Simulation summary

double perovskite TaLa2LiO6, P = 12 GPa by r2SCAN+D3(BJ)-ATM -> calculated band gap 4.37 eV